Computed values

A Zr atom (in Cl3Zr; bonded to 3 Cl, and to 2 O of the surface) of the adsorbed product of the step O-H* + ZrCl4 → O-ZrCl3* + HCl on hydroxylated anatase TiO2(001), with 4.7 terminal OH per nm² (coverage 0.78 per nm²) was studied in r²SCAN ΔSCF on r²SCAN+rVV10 geometries (remark: not checked against measurements; the real surface's full reconstruction is left out; the product may have lower forms; less sure for a transition metal in a compound), where its Zr 3d5/2 XPS peak shift in binding energy, referenced to Zr with 4 bonded Cl neighbours in ZrCl₄ vapour equals -1.69 eV, its initial-state Zr 3d5/2 chemical shift referenced to Zr bonded to 4 Cl atoms in the free ZrCl₄ molecule equals -0.57 eV and its Zr 3d5/2 core-level shift minus its initial-state part, relative to Zr bonded to 4 Cl in gas-phase ZrCl₄ equals -1.12 eV. Within r²SCAN molecular dynamics, the recoil ejection of AlF from the surface of α-Al₂O₃(0001), initially bare, with O replaced by 2 F at 7.3 per nm² (kick along the outward normal to the group AlF as a whole, which has 1 Al-O and 2 Al-F bonds to the surface and whose Al lies 0.88 Å below the highest atom, 1.37 nm² cell at 0 K, one trajectory after a recoil of 8.51 eV, the departing fragment being the kicked atoms with any ligands that hung on them, less any that have broken away) is found to have a perpendicular kinetic energy of the ejecting fragment, t = 155.91 fs of 0.16 eV and a perpendicular kinetic energy of the ejecting fragment, t = 251.57 fs of 0.06 eV. Within r²SCAN on r²SCAN+rVV10 geometries, an O atom (bonded to C; one of 3 alike) of intact adsorbed Co(CO)3(NO) on bare Cu(111) (coverage 1.14 per nm²) is found to have a ground-state partial charge on O from Bader analysis of -1.15 e, a Bader charge of O with the core hole (hole charge included) of -0.73 e, a Bader electron gain ΔN of the adsorbate in response to core ionization (overestimates the transferred charge) of 0.81 and a range of initial-state O 1s core-level shifts among like atoms (max − min) of 0.31 eV. the vapor-phase conversion of SiBr(CH₃)₃ and Al(CH₃)₃ into Si(CH₃)₄ and Al(CH₃)₂Br by exchange of ligands was studied in transition-state theory with Eckart tunneling on ωB97M-V//ωB97X-D3(BJ) (remark: not checked against measurements), where its log₁₀ reaction probability per collision (100 °C, high-pressure limit) equals -19.1, its log₁₀ reaction probability per collision (200 °C, high-pressure limit) equals -16.3, its log₁₀ reaction probability per collision (300 °C, high-pressure limit) equals -14.5 and its log₁₀ reaction probability per collision (400 °C, high-pressure limit) equals -13.2. a HfSe₂-supported ZrSSe layer (Se-Zr-S bottom to top) in AbC CbA registry (sites lettered from the bottom, anions in capitals, strained to a common lattice) was studied in rev-vdW-DF2 (remark: not checked against measurements; sensitive to the choice of valence shells), where its energy measured from that of the AbC AcB stacking sequence equals 69.46 meV per unit cell and its perpendicular distance between facing atomic planes of neighbouring layers equals 3.610 Å. Within r2SCAN, an O atom (bonded to 4 In; to 3 In and 1 Zn without the defect; 2.11 Å from the defect) at an O vacancy holding one H (charge -1; as H on metal; the missing O was bonded to 2 In and 2 Zn; nearest metals Zn at 2.1 Å, Zn at 2.2 Å, In at 2.5 Å, In at 2.5 Å and In at 3.2 Å) in amorphous In-Zn oxide (In:Zn = 2:1) (remark: such values missed their lab check; a learned potential made the glass; the structure isn't a minimum in HSE06; it may ionize in a larger cell; metals trap two of the electrons, and in HSE06 such forms are almost never as stable as charge +1; includes a lasting rearrangement of the glass) is found to have an oxygen-17 quadrupolar coupling C_Q of 5.10 MHz and a quadrupolar asymmetry parameter η_Q of 0.42. Within r2SCAN, a Ga atom (bonded to 4 O; 3.34 Å from the defect) at interstitial H (charge +1; as a hydroxyl; nearest metals Zn at 2.3 Å, Zn at 2.3 Å, Ga at 2.4 Å, Zn at 2.5 Å and Ga at 3.0 Å) in gallium zinc oxide (amorphous, 1 Ga per 1 Zn) (remark: such values missed their lab check; a learned potential made the glass; the sign means little, as η is near 1) is found to have a ⁷¹Ga quadrupolar coupling constant C_Q of 20.1 MHz and a quadrupolar asymmetry parameter η_Q of 0.91. An O atom (neighbours Ga at 1.87 Å (which has 4 O), In at 2.06 Å (4 O), In at 2.09 Å (5 O)) in amorphous In-Ga-Zn oxide (In:Ga:Zn = 2:1:2) (defect-free, quenched sample 7, 1 eV broadening, energy scale calibrated to ZnO's measured peak) was studied in r²SCAN with a full core hole (remark: such values missed their lab check; a learned potential made the glass), where its O K-edge onset energy (σ = 0.25 Mb) equals 531.77 eV, its centroid energy of the O K-edge absorption spectrum between 528 and 548 eV equals 538.47 eV, its O K-edge XANES peak energy (peak 1 of 3) equals 533.2 eV, its position of the 2nd of 3 oxygen K-edge absorption peaks equals 534.7 eV and its O K-edge XANES peak position (peak 3 of 3) equals 539.1 eV. An O atom (bonded to 3 In and 1 Ga at 1.98 to 2.26 Å) in indium gallium oxide (amorphous, 3 In per 1 Ga) (defect-free, quenched sample 6) was studied in r2SCAN (remark: such values missed their lab check; a learned potential made the glass), where its oxygen-17 quadrupolar coupling C_Q equals -2.47 MHz and its quadrupolar asymmetry parameter η_Q equals 0.79. Within r2SCAN, lithium diffusion by exchange with a vacancy in MoN (Pnma, #62) (on Mo's site, paired with a vacancy of Mo, axes b < c < a) (remark: this method missed its lab check; the perfect host can distort, which makes this less sure; a structure wasn't relaxed in its final electronic state) is found to have an activation energy of diffusion at a fixed vacancy concentration of 2.37 eV. A Zn atom (bonded to 4 O; 3.91 Å from the defect) at interstitial H (charge -1; as H on metal; nearest metals Zn at 1.6 Å, In at 1.9 Å, In at 3.1 Å, In at 3.3 Å and Zn at 3.5 Å) in a-In–Ga–Zn–O with cation ratio In:Ga:Zn = 2:1:3 was studied in r2SCAN (remark: not checked against measurements; a learned potential made the glass; usually not the lowest form at this charge; without the cell's charged background, about 0.2 eV higher per unit of positive charge; with the core hole its sign may differ), where its initial-state Zn 1s binding energy relative to the average for zinc in the defect-free film equals -0.18 eV and its Zn 1s BE shift (initial state only, same atom, defective minus pristine) equals -0.05 eV. GaMe3 adsorbed on Si(111), with one OH on each top Si atom (coverage 0.87 per nm², intact) was studied in HSE06-D3//r²SCAN+rVV10 (remark: not checked against measurements; an idealized termination), where its adsorbate binding energy E_b (more negative = stronger binding) equals -0.75 eV. La on Zr's site next to a vacancy of O in HfZrO4 (Pc) (an ordered alloy, in its lowest form at each charge) was studied in DD-r²SCAN (remark: not checked against measurements), where its acceptor ionization energy (0/-1) equals 5.01 eV, its pressure coefficient of the (0/-1) transition level relative to the valence band maximum equals 8 meV/GPa and its linear pressure coefficient of E_CBM − ε(0/-1) equals 6 meV/GPa. Within r²SCAN+rVV10, the reaction Ga(CH3)2* → GaCH3* + CH3* (decomposition of an adsorbed fragment; the group's CH3 moves to a surface Si atom that is three or more bonds from its site, and its Ga atom bonds to a surface Ge atom that is two bonds from its site) at the two atoms of one dimer (Si-Ga(CH3)2 and Si-CH3) on otherwise clean Si0.5Ge0.5(001)-2×1, strained to the lattice of Si (−2.0%) (2.36 nm² cell) (remark: one random arrangement of the alloy; the reference surface isn't in its lowest form; the reference surface relaxed to a lower form) is found to have a R(C-Si) in the transition-state geometry, new bond of 2.36 Å, a R(Ga-Ge) in the transition-state geometry, new bond of 4.00 Å, a d(Ga–C) at the TS (bond cleaved) of 2.15 Å and a ν_i(TS), lower bound of 271 cm⁻¹. Within HSE06, Ge on C's site next to interstitial C in C (Fd-3m) (charge +1, spin 1/2, about C1 symmetry, nucleus: C with 3 C at 1.52 Å and 1 Ge at 1.81 Å, 4.12 Å from the atom with the most spin) is found to have a smallest-magnitude principal value of the ¹³C hyperfine tensor of 13.0 MHz, a middle principal component of the carbon-13 HFC tensor (ordered by magnitude) of 13.1 MHz, an A(¹³C) principal value (largest in magnitude) of 23.2 MHz and a core spin-polarisation contribution to the ¹³C Fermi contact term of -3.52 MHz. The etch reaction SnF4(s) + 2 Hdmae(g) → SnF2(dmae)2(g) + 2 HF(g) (dmae = 2-dimethylaminoethoxide) of bulk solid SnF₄ (I4/mmm) was studied in HSE06-D3(BJ)//r²SCAN+rVV10 (remark: only r2SCAN+rVV10 has a lab check's verdict), where its overall energy of reaction per atom etched equals 0.60 eV. the vapor-phase conversion of WO₂Cl₂ and In(CH₃)₃ into WO₂(CH₃)Cl and In(CH₃)₂Cl by exchange of ligands was studied in PW6B95-D3(BJ)//ωB97X-D3(BJ) (remark: not checked against measurements), where its enthalpy change of the reaction at 298 K equals -45.4 kJ mol⁻¹. Within r²SCAN molecular dynamics, the recoil ejection of GaCl from the surface of initially bare GaAs(110), then modified (added Cl: 5.9 per nm²) (kick along the outward normal to the group GaCl as a whole, which has 2 Ga-As and 1 Ga-Cl bonds to the surface and whose Ga lies 1.95 Å below the highest atom, 1.35 nm² cell at 0 K, one trajectory after a recoil of 4.296 eV) is found to have a kinetic energy of GaCl along the surface normal at t = 21.09 fs of 3.61 eV, a kinetic energy of GaCl along the surface normal at t = 42.07 fs of 2.43 eV, a kinetic energy of GaCl along the surface normal at t = 66.58 fs of 1.40 eV, a kinetic energy of GaCl along the surface normal at t = 102.31 fs of 0.75 eV, a kinetic energy of GaCl along the surface normal at t = 151.43 fs of 0.53 eV and a kinetic energy of GaCl along the surface normal at t = 205.01 fs of 0.46 eV. Within rev-vdW-DF2, the reaction SiH2I2* → SiH2I* + I* on Si-terminated NiSi2(111) precovered with 7.8 Cl per nm² (1.15 nm² cell) (remark: this method missed its lab check on clean surfaces' barriers; the surface itself rearranges; the layer rearranges into a higher form than its reference, and a lower one may exist; the barrier may be too high, as the path starts above the reactants' lowest state) is found to have an E_TS − E(separately adsorbed products) of 0.92 eV. Within r²SCAN on r²SCAN+rVV10 geometries, an O atom (in O2; bonded to O) of reacted O3 (split into H2NO (with NH2 from the slab, with no bond to the surface) and O2 (on Ga)) on GaN(101̄0) surface with every topmost Ga capped by one NH₂ and every topmost N by one H (coverage 1.01 per nm²) (remark: other products may be lower; less sure, as electrons probably drifted into a level that the hole pulls down) is found to have a Bader charge of O with the core hole (hole charge included) of -0.16 e and a Bader electron gain ΔN of the adsorbate in response to core ionization (overestimates the transferred charge) of 0.56. The etch step (*O)SiF3 + HF(g) + NH3(g) → *OH + NH3(g) + SiF4(g) (HF breaking the last Si-O back bond, with NH3 as the proton's relay; once the site has reacted with 2 HF) on α-quartz SiO₂(101̄0) with a vicinal silanol density of 7.6 nm⁻² (1.31 nm² cell) was studied in transition-state theory on HSE06-D3(BJ)//r²SCAN+rVV10 (remark: r2SCAN+rVV10 missed its lab check on barriers; a higher saddle may lie on the way; a proton is already shared or passed in the adsorbed state; the products lie above the transition state), where its log10 of the elementary-step rate constant in s⁻¹ from the adsorbed state at T = 25 °C equals -12.5, its log10 of the elementary-step rate constant in s⁻¹ from the adsorbed state at T = 250 °C equals -1.7 and its log10 of the elementary-step rate constant in s⁻¹ from the adsorbed state at T = 600 °C equals 4.1. Within RPBE ΔSCF on r²SCAN+rVV10 geometries, a surface Ti atom (bonded to H and 10 Ti, and to O and C of the adsorbate; 0.1 Å above the adsorbate-free surface's top heavy atom) beside reacted acetylacetone (enol) (split into C5H7O (on Ti), O (on Ti) and H (on Ti)) on bare Ti(0001) (coverage 0.84 per nm²) (remark: its lab check passed, but had no case like this; other products may be lower) is found to have a Ti 2p3/2 core-level binding energy relative to E_F (calibrated against one experimental peak) of 453.92 eV and a ΔBE(Ti 2p3/2) vs. the substrate peak of 0.19 eV. Within r2SCAN, NbN (Fm-3m) (in shear on (110) along [001], other stresses relaxed) (remark: in r2SCAN the structure is unstable, or nearly so, even before it's strained; past the peak, where the crystal may have given way) is found to have a volume strain ε_V under 49% applied shear strain of 4.9 %. An O atom (neighbours Ga at 1.86 Å (which has 5 O), Ga at 1.89 Å (5 O), In at 2.23 Å (6 O), In at 2.29 Å (6 O)) in amorphous In-Ga-Zn oxide (In:Ga:Zn = 4:1:1) (defect-free, quenched sample 1, 1 eV broadening, energy scale calibrated to ZnO's measured peak) was studied in LAK with a full core hole on r²SCAN geometries (remark: not checked against measurements; a learned potential made the glass), where its O K-edge absorption cross section at the 1st of 2 peaks equals 1.03 Mb and its maximum cross-section σ_max of O K-edge absorption peak 2 of 2 equals 1.00 Mb.